Computed values

compound & symmetry & method & bulk resistivity at room temperature [μΩ cm] \\
\hline
tetragonal HfNb$_{2}$Mo$_{3}$ & P4/mmm & r2SCAN meta-GGA & 13.6 \\